DFT results

Y3Ga3Al2SnO14 [P321, #150], (10-12) face / r2SCAN meta-GGA / surface energy σ: 1.77 J/m^2
TlCu2Se3 [Cc, #9] / HSE06 hybrid DFT / mass per unit volume: 6.64 g/cm3 / energy relative to competing phases: 40 meV atom⁻¹